1. hexagonal Pd6AlBBi (P-6, no. 174), -3.6% uniaxial strain along [0001], other dimensions held: DFT (PBEsol) density of states within about 0.2 eV of the Fermi level 0.315 states/eV per atom, energy relative to the unstrained cell 15.34 meV/atom, uniaxial stress, positive in tension -9.582 GPa
2. PtSi2C2Sn (Imm2): DFT (PBE) (remark: doubtful) density of states within about 0.2 eV of the Fermi level 0.147 states/eV per atom
3. Ge2Ga2S5 (P-3m1): r²SCAN+rVV10 density of states within about 0.2 eV of the Fermi level 0.082 states/eV per atom
4. rhombohedral Cd2AsCl (R-3m, no. 166), at 2 GPa: PBE+D3(BJ) density of states within about 0.2 eV of the Fermi level 0.205 states/eV per atom, mean Fermi velocity 5.822 10⁵ m/s
5. monoclinic AgCu5Sn2 (Pm, no. 6): rSCAN density of states within about 0.2 eV of the Fermi level 0.252 states/eV per atom
6. orthorhombic RuNbO4 (Cmmm, no. 65), +1.2% biaxial strain in the (001) plane: DFT (PBE) density of states within about 0.2 eV of the Fermi level 0.521 states/eV per atom, spin polarisation near the Fermi level -41.67 %, largest spin moment on one atom 0.834 μB, energy relative to the unstrained cell 3.038 meV/atom, mean in-plane stress, positive in tension 3.858 GPa
7. trigonal Ta3Nb3C2N (P3, no. 143): DFT-LDA density of states within about 0.2 eV of the Fermi level 0.338 states/eV per atom
8. tetragonal VNbO4 (I-4m2, no. 119), -0.5% biaxial strain in the (100) plane: DFT-LDA density of states within about 0.2 eV of the Fermi level 0.615 states/eV per atom, spin polarisation near the Fermi level 88.78 %, largest spin moment on one atom 1.516 μB